First-principles data

According to rev-vdW-DF2, AlCl3F/RuAl(110) with mixed Al/Ru termination (remark: this method missed its lab check) has a formation energy w.r.t. Al(s) + HCl(g) + HF(g) + H2(g) of -6.43 eV.

At the HSE06 level, H interstitial near the o-HfO2(100)/a-Al2O3 interface (amorphous Al2O3 layer, 3.5 Å away from interface 1, bonded to 1 oxygen when the charge is +1 and to 2 aluminum when it is -1) (remark: one site in one model; its depth differs with its charge; this method missed its lab check) shows a thermodynamic transition level (+1/-1) with respect to the valence band maximum of orthorhombic HfO2 of 4.12 eV, an EC − ε(+1/-1) for orthorhombic HfO2 of 1.91 eV, a thermodynamic charge-state transition energy (+1/-1) measured from the valence band top of amorphous Al2O3 of 3.68 eV and a CTL (+1/-1) depth below the a-Al2O3 CBM of 1.76 eV.

According to optB88-vdW//rev-vdW-DF2, Ta(CH3)3Cl/Al3Ta(110) (Al termination, C2H5 precoverage 2.9 nm⁻²) (A = 1.4 nm²) (remark: the same calculation in rev-vdW-DF2 missed its lab check on clean surfaces) has a formation energy w.r.t. Ta(s) + CH4(g) + HCl(g) + H2(g) of 0.20 eV and a weakening of adsorption relative to the clean surface (positive if weaker) of 0.20 eV.

At the harmonic transition-state theory on rev-vdW-DF2 level, the dissociation of adsorbed HCOOH into adsorbed CHOH and O on O-precovered Ru(10-15) (8.9 O atoms per nm²) (A = 1.35 nm²) (remark: this method missed its lab check on clean surfaces' barriers; the barrier may be too high, as the path starts above the reactants' lowest state; the layer rearranges into a higher form than its reference, and a lower one may exist; the search may have missed a lower arrangement of the layer) shows a log10 k_fwd (s⁻¹) at 200 °C of -4.0, a log10 k_fwd (s⁻¹) at 300 °C of -1.2, a log10 k_fwd (s⁻¹) at 400 °C of 0.8 and a base-10 logarithm of the reaction probability per incident gas molecule at 300 °C, if not blocked by the layer of -10.1.

At the r²SCAN-D4/SMD//B3LYP-D4 level, cleavage of the Si(OH)2-Si back bond (the Si-Si bond) by aqueous HF and H3O⁺ on an edge of a ten-atom Si cluster capped with H, representing a Si(100) face (associative reaction path, 1 M etchant as a preformed complex, 3 added explicit waters) (remark: this method missed its lab check) shows a reactant-complex free energy at 25 °C, referenced to the free reactants of 23.5 kJ mol⁻¹, a Gibbs energy change at 25 °C on going from the separated reactants to transition state 1 (Si-F formation accompanied by 2 H transfers) of 71.1 kJ mol⁻¹, a free energy of the adduct intermediate relative to the isolated reactants at 25 °C of 60.0 kJ mol⁻¹, a Gibbs free energy of TS2 (Si–Si cleavage with 3 H transfers) relative to the separated reactants at 25 °C of 82.9 kJ mol⁻¹ and a relative free energy of the product complex (PC) at 25 °C, with the sum of the isolated reactants set to zero of -76.2 kJ mol⁻¹.

At the ωB97M-V//r²SCAN+rVV10 level, the reaction O-H* + Cu(hfac)(vtms) → O-Cu(vtms)* + Hhfac (first ligand exchange; vtms = vinyltrimethylsilane) on hydroxylated (-111) surface of monoclinic HfO2, bearing 2.3 terminal and 2.3 bridging OH groups per square nanometre (surface supercell of 1.31 nm²) (remark: r2SCAN+rVV10 missed its lab check on barriers; a higher saddle may lie on the way; a lower path may exist) shows an apparent barrier referenced to separated reactants of -0.23 eV and a barrier for the back reaction of the adsorbed products of 0.00 eV.

At the HSE06 level, Co_Si in 3C-SiC (space group F-43m) (spin-polarized, total moment 1 μB at charge state 0 and 2 μB at charge state -1, not the lowest-energy structure but a metastable one at charge state -1) (remark: such values missed their lab check) shows a 0 K emission peak width (FWHM) for capture of a CBM electron by the 0 charge state of 0.37 eV and an emission linewidth at 0 K for hole capture by the -1 charge state of 0.35 eV.

At the RPBE on r²SCAN geometries level, Hf substituting for W in amorphous Ru46W28N26 (arithmetic mean over sites) (remark: not checked against measurements; a learned potential made the glass; only 2 sites gave a value; sites were chosen for an easy hop of the host's atom) shows an attractive interaction energy with a neighbouring W vacancy (negative if repulsive) of -0.12 eV, a vacancy-mediated migration barrier into an adjacent W vacancy of 0.85 eV and an excess activation energy of vacancy-mediated hopping over W's own (hop barrier difference less vacancy binding) of -0.34 eV.

According to G0W0@ωB97X-D3(BJ)//ωB97X-D3(BJ), gaseous Mg(NMe2)(OH) (name: (dimethylamido)(hydroxo)magnesium) (remark: not checked against measurements) has a binding energy of occupied level 8 counted down from the HOMO, degenerate levels counted once of 15.6 eV, a binding energy of occupied level 9 counted down from the HOMO, degenerate levels counted once of 16.1 eV, a binding energy of occupied level 10 counted down from the HOMO, degenerate levels counted once of 19.6 eV, a binding energy of occupied level 11 counted down from the HOMO, degenerate levels counted once of 22.5 eV, a binding energy of occupied level 12 counted down from the HOMO, degenerate levels counted once of 26.7 eV and a binding energy of occupied level 13 counted down from the HOMO, degenerate levels counted once of 29.2 eV.

At the r²SCAN+rVV10 level, the reaction N2H4(g) + H* → N2H3* + H2(g) (exchange with a surface group; the molecule's H atom bonds to the surface group's H atom, and the rest of the molecule stays on the surface) at a surface Ga atom on hydrogen-covered GaN(0001) (H coverage of 3/4 monolayer, surface supercell of 1.05 nm²) (remark: not checked against measurements) shows an E_ads of the unreacted molecule (negative = bound) of -1.92 eV, a reaction energy from separated reactants to separated products of -1.34 eV, a ΔE_rxn from the separated reactants to the adsorbed products, prior to desorption of -1.55 eV and an E_des of the gaseous product of 0.22 eV.

At the optB88-vdW//rev-vdW-DF2 level, the splitting of surface-bound TiI4 into surface-bound TiI3 and one iodine adatom on the Si termination of C54-TiSi2(111) precovered with N(CH3)2 at an areal density of 3.7 nm⁻² (A = 1.36 nm²) (remark: the same calculation in rev-vdW-DF2 missed its lab check on clean surfaces' barriers; the surface itself rearranges; the layer rearranges into a higher form than its reference, and a lower one may exist; it binds differently on the clean surface; the clean surface's value is doubtful) shows a transition-state destabilization relative to the clean surface, both energies referenced to the gas (positive = less stable) of 1.87 eV.

At the r²SCAN+rVV10 level, the band of the rock of CH3 bonded to N (2 modes per cell) at the reacting site after the step NMe2* → NMe* + CH3* (earlier: NMe2 is adsorbed alone) on Mo(110) (clean) (simulation cell of 1.1 nm²) (remark: such values missed their lab check in r2SCAN+rVV10; the product may have lower forms) shows an intensity-weighted band centre (harmonic) of 1103 cm⁻¹ and a harmonic vibrational frequency upon H-to-D isotopic substitution of 865 cm⁻¹.

According to PBE0-D3(BJ)/SMD//B3LYP-D4, the aqueous cleavage of the Ti-N bond of Ti(OOH)(OH)2-NHTi(OH)3 (a cluster model of titanium nitride in peroxide) by H2O2 (keeping its O-O bond) (with 3 extra explicit water molecules and 1 M etchant, route where the new group first attaches to the metal) (remark: this method missed its lab check; the vibrations don't confirm a saddle; the metal has fewer neighbors than in many solids, so may react far more easily than its film; the metal may hold too few waters; ωB97M-V's barriers on metals are below measured ones; forms with a further bridge, which can be much lower, were left out) has a ΔG‡ at 25 °C (maximum rise in G from the reactants or any prior minimum) of 46.7 kJ mol⁻¹ and a log10 of the per-bond transition state theory rate in s⁻¹ at 25 °C in 1 M etchant of 4.6.

At the HSE06 level, Se on O's site in ZrSiO4 (space group I41/amd) (with the pure elements as reservoirs) (remark: an unsure finite-size correction; not checked against measurements) shows an E_f(q = +6, EF = E_VBM) of -3.90 eV.

According to r²SCAN+rVV10, the reaction Si-O + H2 → Si-H + H-O of one molecule with one Si-O bond in MgSiO3 in the amorphous state (reaction at Si in 4-fold O coordination, cleaving a representative 1.63 Å bond to O that is linked to 1 Si and 2 Mg at 117° and 125° to the cleaved bond) (remark: this method missed its lab check on reaction energies; a learned potential made the glass; other bonds change too; the search is unsure in glasses with a metal) has a ΔG of reaction at 25 °C, 1 bar per gas of 2.36 eV, a ΔG of reaction at 400 °C, 1 bar per gas of 2.84 eV and a ΔG of reaction at 900 °C, 1 bar per gas of 3.47 eV.

At the LAK on r²SCAN geometries level, an O atom (bonded to 4 Zn; 3.10 Å from the defect) at an O vacancy (charge +2; the missing O was bonded to 4 Zn; nearest metals Zn at 2.3 Å, Zn at 2.4 Å, Zn at 2.6 Å, Zn at 3.3 Å and Zn at 3.4 Å) in amorphous Ga-Zn-O with Ga:Zn = 1:5 (remark: such values missed their lab check; a learned potential made the glass) shows a ¹⁷O QCC (C_Q) of -1.26 MHz.

At the r²SCAN on PBEsol geometries level, randomly placed S atoms on N sites in TiN (space group Fm-3m) (2.9 per 100 lattice sites, or 6% of the N sites) shows a g(EF), electronic density of states per atom at the Fermi level of 0.40 states/(eV atom).

According to r²SCAN+rVV10, a lone molybdenum atom on platinum (111) carrying 25% of a monolayer of sulfur (remark: the adatom is metastable, as it's lower once it enters or rearranges the surface; the program warned about an electronic state; the added element's arrangement is assumed) has an adatom–S bond length (shortest) at the most stable site of 2.22 angstrom, a vertical distance above the outermost atom of the clean surface, at the minimum-energy site of 0.17 angstrom, a Bader partial charge at the energetically preferred site of 1.34 e and an absolute Hirshfeld spin moment of the adatom at its most stable site of 0.00 μB.

According to r²SCAN+rVV10 on r²SCAN geometries, the recoil ejection of Ge from the surface of initially bare Ge(100), with buckled dimers (p(2×2)), then modified (added O: 3.1 per nm²) (kick along the outward normal to the Ge atom, which has 1 Ge-Ge and 3 Ge-O bonds to the surface and is outermost, 1.28 nm² cell at 0 K) (remark: the same calculation in r2SCAN missed its lab check on differences between elements' cohesive energies) has an E_removal (neutral Ge to infinite separation, unrelaxed) of 7.46 eV.

At the PBE0-D3(BJ)//ωB97X-D3(BJ) level, the gas-phase dissociation Sb(tBu)Cl2 → Sb(tBu)Cl + Cl (remark: not checked against measurements) shows a bond dissociation energy (BDE) at 0 K of 3.49 eV.

At the ωB97M-V/C-PCM//B3LYP-D4 level, the cleavage of the Si–O bond by aqueous F⁻ in the Si(OSiH3)(OH)2-OSiH3 cluster model of SiO2 (1 explicit waters beyond the reactants, c(etchant) = 1 mol/L, associative) (remark: this method missed its lab check; the change with temperature is unreliable; with so few waters the barrier may be far off) shows a log10 of the per-bond transition state theory rate in s⁻¹ at 80 °C in 1 M etchant of 5.7.

At the HSE06 level, the Si_B–Si_B center in c-BN (most stable geometry for each charge state) (remark: the pair may not be bound; not checked against measurements) shows a double donor level (+2/+1) above Ev of 4.04 eV, a shift per unit pressure of the (+2/+1) defect level measured from the valence band edge, ET − EV of -1 meV/GPa and a ∂(E_CBM − ε(+2/+1))/∂P of 4 meV/GPa.

At the RPBE//r²SCAN+rVV10 level, the etch step *Ta + *F → TaF(g) (the Ta is an adatom, and takes F from the terrace) on F-covered Ta(110) (0.8 F atoms per nm² on the terrace) (cell area 1.23 nm²) (remark: not checked against measurements; its electronic state is in doubt) shows a reaction energy to the separated products of 5.13 eV and a desorption energy (E_des) of the gas-phase product of 5.23 eV.

At the DD-r²SCAN level, B_i in low quartz (SiO2) (spin-polarized, total moment 0 μB at charge state +1 and 1 μB at charge state 0, not the lowest-energy structure but a metastable one at charge state +1) (remark: one charge is never the lowest (negative U); such values missed their lab check) shows a 0 K emission peak width (FWHM) for capture of a CBM electron by the +1 charge state of 0.65 eV and an emission linewidth at 0 K for hole capture by the 0 charge state of 0.63 eV.

At the PBEsol level, polar orthorhombic (Pca21) HfO2 with Si on 3.12% of the cation sites and Ce on 3.12% of the cation sites (stress-free, one quasi-random Hf30SiCeO64 cell, single domain, axis 1 the long one and 3 along the polarization as counted from fluorite) (remark: not checked against measurements) shows an elastic constant C11 of 341 GPa, an elastic constant C22 of 385 GPa, an elastic constant C33 of 381 GPa, an elastic constant C23 of 134 GPa, an elastic constant C13 of 109 GPa and an elastic constant C12 of 136 GPa.

According to RPBE//r²SCAN+rVV10, the etch reaction MgCl2(s) + CH3SH(g) → MgCl(SCH3)(g) + HCl(g) of bulk MgCl2 (space group R-3m) (remark: only r2SCAN+rVV10 has a lab check's verdict) has an overall energy of reaction per atom etched of 2.36 eV.

According to r²SCAN+rVV10, the reaction Si-N + H2 → Si-H + H-N of one molecule with one Si-N bond in hydrogenated amorphous SiCN with 21 atomic percent hydrogen (simulated as Si46N32C26H28) (a single 1.81 Å bond taken as typical, Si under attack has 3 Si–N and 1 Si–C bonds, leaving N bridges 3 Si with angles of 113° and 121° to the attacked bond) (remark: the glass is a bond-switching model; other bonds change too; this glass's gap and easiest reactions may be those of defects) has a change in zero-point energy on forming the prereaction complex from the gas-phase molecule and the empty glass of 0.13 eV, a ΔE_ZPE at the TS (vs. free gas + empty glass) of 0.12 eV and a zero-point contribution to the energy of reaction (referenced to the isolated molecule and pristine glass) of 0.31 eV.

According to HSE06, Li on Mg's site next to Li on Mg's site in MgO (space group Fm-3m) (in its lowest form at each charge) (remark: the supercell may bias an open shell's anisotropy; not checked against measurements) has a (dE_f/dε_∥)_min over orientations, (001) biaxial strain, tension positive, q = -1, EF = E_VBM of -12 meV/%, an upper bound over defect orientations of the formation energy change per unit tensile biaxial strain in the (001) plane, charge -1, Fermi level at VBM of -11 meV/%, a dE_f/dε for uniaxial stress ∥ [110] (ε > 0 in tension, q = -1, EF = E_VBM, min. over orientations) of -37 meV/% and a max. dE_f/dε over orientations (uniaxial stress ∥ [110], tensile ε > 0, q = -1, EF = E_VBM) of 25 meV/%.

According to HSE06, the N_O defect in a-Ga-Zn-O (Ga/Zn = 5/1) (averaged across sites) (remark: a learned potential made the glass; not checked against measurements, and a related check on crystals missed) has a ΔE_rxn of O vacancy filling (½N2 reference, charge 0 → -1, EF = EC, negative when favored) of -0.61 eV.

According to optB86b-vdW on r²SCAN geometries, Ti impurity in NbN (space group P-6m2) (rich limits from the elemental reference phases or the onset of spontaneous vacancy formation, neglecting secondary compound phases) (remark: the same calculation in r2SCAN missed its lab check) has an equilibrium activation energy Q for diffusion via Nb vacancies in the Nb-rich limit, measured from its lowest-energy site of 6.53 eV and an equilibrium activation energy for diffusion by the Nb vacancy mechanism, relative to its most stable site (N-rich limit) of 3.86 eV.

At the LDA + Kubo-Greenwood on PBEsol geometries level, randomly placed Ni atoms on Al sites in Al (space group Fm-3m) (2.9 per 100 lattice sites, atoms at rest, averaged over directions) shows an electrical resistivity in the T → 0 limit of 4.3 μΩ-cm and a ρ_res/c (c = defect concentration) of 1.5 μΩ cm per % of sites.

At the r2SCAN level, the N_O–N_O center in bixbyite Y2O3 (most stable geometry for each charge state) (remark: depends on the cell's size; its two charges lie on unlike sites or axes; not checked against measurements) shows a transition level (+4/+3) above Ev of 0.19 eV, a shift per unit pressure of the (+4/+3) defect level measured from the valence band edge, ET − EV of -15 meV/GPa and a ∂(E_CBM − ε(+4/+3))/∂P of 42 meV/GPa.